With TASK, we obtain for a Ga dangling bond with three N back-bonds where Mg replaces the Ga, near the Si₃N₄/GaN interface on the polar faces (depth 0.6 Å in the GaN, Ga-polar (0001) face against Si₃N₄, interface 1) (remark: one site in one model; a metastable level in HSE06; the defect moves or rebonds away from this site; the same calculation in HSE06 missed its lab check) a trap energy ET − EV for the -1/-2 transition, with respect to the GaN valence band of 2.59 eV.